DFT results

According to rev-vdW-DF2, NH2(ads) on RuAl(100) with Al termination (remark: this method missed its lab check) has a formation energy relative to NH3(g) and H2(g) of -1.09 eV.
According to HSE06 (relaxed in HSE06), O interstitial in amorphous In-Ga-Zn-O (In:Ga:Zn = 2:1:1) (at a site where it rests at charge 0 as a peroxide ion, with O bonded to Ga at 2.05 Å, In at 2.49 Å, In at 2.60 Å, and O bonded to In at 2.15 Å, In at 2.21 Å, Fermi level at the conduction band minimum, against ½O2) (remark: a learned potential made the glass; not checked against measurements, and a related check on crystals missed; one site in one model) has a ΔE_f (charge -2) of -0.80 eV.
According to RPBE//rev-vdW-DF2, SiCl2CH3 adsorbed on the Ni/Si termination of NiSi(111) (remark: the same calculation in rev-vdW-DF2 missed its lab check) has a formation energy with CH4(g), SiH4(g), HCl(g) and H2(g) as reference species of -1.61 eV.
At the optB88-vdW//rev-vdW-DF2 level, CH3N(C)CH adsorbed on the Co(0001) surface (remark: the same calculation in rev-vdW-DF2 missed its lab check) shows an energy of formation from CH4(g), NH3(g) and H2(g) of 3.98 eV.
At the optB88-vdW//rev-vdW-DF2 level, CH2OH adsorbed on Rh(111) precovered with 6.0 Cl per nm² (1.01 nm² cell) (remark: the same calculation in rev-vdW-DF2 missed its lab check on clean surfaces) shows an energy of formation from CH4(g), H2O(g) and H2(g) of 0.83 eV and an adsorption energy penalty vs. the clean surface (positive = weaker binding) of -0.04 eV.
According to rev-vdW-DF2, cyclo[CH2CH2CH2CH2CH] on Ni-terminated δ-Ni2Si(100) (axes b < a < c) (remark: this method missed its lab check) has a formation energy relative to CH4(g) and H2(g) of 3.28 eV.
According to HISS, the O2 interstitial in melt-quenched amorphous InGaZnO4 (quench rate: 3 K/ps) (at a site beside a void where it rests at charge 0 as a triplet O2 molecule, with O bonded to In at 2.58 Å, and O bonded to no metal, Fermi level at the conduction band minimum, against O2 gas) (remark: a learned potential made the glass; not checked against measurements, and a related check on crystals missed; without dispersion; one site in one model) has a ΔE_f (charge 0) of 1.17 eV, a ΔE_f (charge -1) of -0.32 eV and a ΔE_f (charge -2) of -1.55 eV.
According to r2SCAN+rVV10//rev-vdW-DF2, IrCp(CO) adsorbed on Al/Ir-terminated IrAl(110) (remark: the same calculation in rev-vdW-DF2 missed its lab check) has an E_form using solid Ir and CH4, H2O and H2 gases as references of 7.01 eV.